First-principles data

[PW91] Cu3Ti-type Cu3Sn(100) surface, 8.4 Å thick layer: density of states within about 0.2 eV of the Fermi energy = 0.313 states/eV per atom
[DFT (r2SCAN)] cristobalite-like GeSe2(110) surface in I-42d, 8.2 Å thick layer: electron affinity = 4.56 eV